| formula | space group | system | functional | remark | specific surface energy [J m-2] |
|---|---|---|---|---|---|
| Zn2Cr3O8 | C2/m | (100) surface, 9.5 Å film | MACE-MPA-0 (machine-learned potential) | - | 0.5 |
| Al3 Cu7 | C2/m, monoclinic | (110) face, thickness t = 14.3 Å | DFT (LDA) | doubtful: it includes the strain energy of another functional's geometry | 1.9 |
| Au1 Cl2 K1 | C2/m, monoclinic | (100) face, thickness t = 8.1 Å | DFT (LDA) | doubtful: it includes the strain energy of another functional's geometry | 0.1 |
| alpha-HGaO$_2$ | Pnma, orthorhombic | (010) face, thickness t = 4.5 Å | SevenNet-0 (machine-learned potential) | - | 1.0 |
| Pt2AuGa2 | P4/mbm | (100) surface, 3.7 Å film | DFT-HSE06 | doubtful: it includes the strain energy of another functional's geometry | 1.5 |
| Al4 Co1 Ni2 | R-3m, rhombohedral | (0001) face, thickness t = 19.4 Å | DFT-HSE06 | doubtful: it includes the strain energy of another functional's geometry | 1.8 |
| Co4PdNi3 | C2/m | (010) surface, 3.8 Å film | DFT-r2SCAN | - | 2.3 |
| half-Heusler ScNiBi | F-43m, cubic | (110) face, thickness t = 6.5 Å | DFT-r2SCAN | - | 1.3 |
| N2 Nb1 O1 Y1 | Pmc2$_1$, orthorhombic | (010) face, thickness t = 12.3 Å | DFT-r2SCAN | - | 0.9 |
| CaAg2Se2 | P-3m1 | (11-20) surface, 4.3 Å film | DFT-r2SCAN | - | 0.5 |
| Cd3 Hg2 Se5 | R3m, rhombohedral | (11-20) face, thickness t = 8.6 Å | BEEF-vdW | doubtful: it includes the strain energy of another functional's geometry | 0.3 |
| Ba1 Ge1 Li2 O4 | I-42m, tetragonal | (100) face, thickness t = 5.4 Å | SevenNet-0 (machine-learned potential) | - | 0.7 |